Calculated properties

* gaseous benzotriazole, C atom (bonded to N and 2 C; C-N 1.36 Å, C-C 1.39 to 1.41 Å), isolated molecule: r2SCAN on r2SCAN+rVV10 geometries C Bader charge (ground state) 0.34 e, net Bader charge of the core-ionized carbon atom, core-hole charge included -0.79 e
* a shorted capacitor of polar (Pca21) ZrO2 (111) between Rh(111) electrodes, 6 cation planes thick, fcc Rh strained to fit the film, abrupt single-domain model, polarization counted from cubic fluorite, at the interface that the polarization points away from: r2SCAN+rVV10 (remark: not checked against measurements) areal density of O(film)–Rh(electrode) contacts 10.9 per nm², min. contact length (film O to electrode Rh) 1.97 Å, avg. contact length, film O to electrode Rh 2.18 Å, areal density of Zr(film)–Rh(electrode) contacts 32.8 per nm², min. contact length (film Zr to electrode Rh) 2.92 Å, avg. contact length, film Zr to electrode Rh 3.43 Å
* amorphous Si₃N₄ surface with 4.3 NH₂ nm⁻² and 4.3 NH nm⁻², reaction [C4H10O3Si]H* + MoO2Cl2 → [C4H10O3Si]MoO2Cl* + HCl at a full inhibitor layer of butyltrihydroxysilane (bound by Si(nBu)(OH)3 + NH2* → SiC4H11O3* + NH3; 3.4 per nm²), less one molecule per cell,, 1.16 nm² cell, gas at 10 Pa: transition-state theory on ωB97M-V//r2SCAN+rVV10 (remark: not checked against measurements; its edge-sharing tetrahedra may be unusually reactive; one patch of a glass that a learned potential made; the reference layer relaxed to a lower form; the slab has a lower form; with estimated vibrations) log10 of the net rate per site in s⁻¹ at 250 °C, ignoring competing reactions -0.3, log10 of the net rate per site in s⁻¹ at 400 °C, ignoring competing reactions -0.4, log10 of the net rate per site in s⁻¹ at 550 °C, ignoring competing reactions -0.5
* isolated neutral Ga–Kr diatomic system, lowest electronic state found, relative to the separate atoms: scalar-relativistic PBE0 (remark: not checked against measurements) pair interaction energy at an interatomic distance of 3.25 Å 0.009 eV
* Mo(110), with half a layer of O in threefold hollows (2×1), recoil ejection of Mo from the surface, kick along the outward normal to the Mo atom, which has 10 Mo-Mo and 1 Mo-O bonds to the surface and lies 1.20 Å below the highest atom, 1.12 nm² cell at 0 K: r2SCAN molecular dynamics (remark: not checked against measurements) residual outward E_k of escaped Mo (est., E_recoil = 9.246 eV) 0.21 eV, residual outward E_k of escaped Mo (est., E_recoil = 11.07 eV) 2.45 eV
* freestanding (100)-oriented film of rocksalt MgO (Fm-3m, 8 cation layers thick), 2×2 cell, with 2 H2O taken up on each face per 35 Å² cell: one-shot HSE06 on r2SCAN+rVV10 orbitals and geometries (remark: the same calculation in r2SCAN+rVV10 missed its lab check) surface energy (mean of both faces, relative to the crystal and free H2O at 0 K) 0.47 J/m^2, [E(slab + n H₂O) − E(bare slab) − n E(H₂O)]/n -0.556 eV
* elementary step CH₃NCH₂* → CH₃NCH* + H* on the Si-terminated (210) surface of HfSi (cell with b < c < a): r2SCAN+rVV10//rev-vdW-DF2 (remark: not checked against measurements) energy change of the surface reaction, each species adsorbed on its own 0.09 eV
* amorphous ternary oxide containing indium and gallium in a mole ratio of 3 to 1, In atom (neighbours O at 2.15, 2.17, 2.17, 2.19, 2.19 and 2.23 Å; nearest metal In at 3.19 Å; 2.63 Å from the defect) at interstitial H (charge +1; as a hydroxyl; nearest metals In at 2.6 Å, In at 2.6 Å, Ga at 2.8 Å, In at 2.8 Å and In at 3.2 Å): HSE06 ΔSCF on r2SCAN geometries (remark: not checked against measurements; a learned potential made the glass; includes a lasting rearrangement of the glass; without the cell's charged background, about 0.2 eV higher per unit of positive charge) XPS chemical shift ΔE_b of the In 3d level relative to its mean in the defect-free film -0.12 eV
* MoOI3 adsorbed on Si-terminated tetragonal MoSi2(112): detailed balance with unit sticking on r2SCAN+rVV10//rev-vdW-DF2 (remark: the same calculation in rev-vdW-DF2 missed its lab check on binding energies; some starts fell apart, so it may be short-lived) log10 k_des(200 °C) in s⁻¹ -26.4, log10 k_des(300 °C) in s⁻¹ -18.5, log10 k_des(400 °C) in s⁻¹ -12.9
* perovskite-phase CaHfO₃, (110) film at 0% biaxial strain, space group P-1, pseudocubic axes a ≤ b: GGA-PBEsol (remark: the same calculation in PBEsol on the r2SCAN+rVV10 structure missed its lab check) a-axis high-frequency permittivity ε_∞ 4.39, high-frequency dielectric constant along b 4.46, optical dielectric constant along the c axis 4.46
* lone Ag ad-atom directly on AlN(10-10), with no layer in between, unreacted with the surface: GGA-PBEsol (remark: the same calculation in r2SCAN+rVV10 missed its lab check) energy required to remove the adatom from the surface to vacuum as a free atom 1.58 eV
* AlLaPt (#62), r2SCAN structure, axes b < a < c: HSE06 + Boltzmann transport with a constant mean free path (remark: the same calculation in r2SCAN missed its lab check; the mean Hall coefficient's sign depends on the scattering that is assumed) ordinary Hall effect (OHE) coefficient in a weak a-axis magnetic field at 295 K (negative for electrons) 0.470 ×10⁻¹⁰ m³/C, low-field ordinary Hall constant at 295 K for a field applied along the b direction (positive if hole-like) -13.8 ×10⁻¹⁰ m³/C, low-field ordinary Hall coefficient R_H at 295 K for B ∥ c 2.50 ×10⁻¹⁰ m³/C, direction-averaged ordinary low-field Hall coefficient R_H at 295 K (negative for electrons) -3.61 ×10⁻¹⁰ m³/C
* gas-phase dissociation AlH(NMe2)2 → Al(NMe2)2 + H: CCSD(T)//ωB97X-D3(BJ) (remark: not checked against measurements) bond dissociation energy D_0 3.71 eV
* electron-induced cleavage of a free HfH₃(SH) molecule into neutral HfH₃, the SH⁺ fragment ion and 2 outgoing electrons: CCSD(T)//ωB97X-D3(BJ) (remark: not checked against measurements) thermochemical threshold E_th(0 K) 14.68 eV
* TiN(100) (clean surface), reaction Ru(tmm)(CO)3 → Ru(tmm)(CO)2* + CO* (Ru(tmm)(CO)3 = tricarbonyl(trimethylenemethane)ruthenium) at a full inhibitor layer of butylphosphonic acid (bound by BuPO3H2 → PC4H10O3* + ½ H2; 5.6 per nm²), less one molecule per cell,, 1.78 nm² cell, gas at 10 Pa: transition-state theory on rev-vdW-DF2//r2SCAN+rVV10 (remark: not checked against measurements; from a constrained structure, not a true saddle; the final products' energy is unknown; with estimated vibrations) log10 of the net rate per site in s⁻¹ at 150 °C, ignoring competing reactions -47.3, log10 of the net rate per site in s⁻¹ at 250 °C, ignoring competing reactions -38.7, log10 of the net rate per site in s⁻¹ at 350 °C, ignoring competing reactions -32.9
* amorphous In-Zn oxide (In:Zn = 1:1), H atom (neighbours Zn at 1.74 Å (which has 4 O), Zn at 1.76 Å (4 O); nearest O at 2.30 and 2.36 Å) with the most spin in its sphere at interstitial H (charge 0; as H on metal; nearest metals Zn at 1.7 Å, Zn at 1.8 Å, In at 3.0 Å, In at 3.1 Å and Zn at 3.2 Å): LAK on r2SCAN geometries (remark: a learned potential made the glass; the structure isn't a minimum in HSE06; this form is never the stable one in HSE06) Fermi contact term of the ¹H hyperfine interaction 674 MHz, ¹H hyperfine coupling tensor principal component (smallest in magnitude) 672 MHz, middle eigenvalue of the ¹H hyperfine matrix (ordered by magnitude) 675 MHz, ¹H hyperfine coupling tensor principal component (largest in magnitude) 676 MHz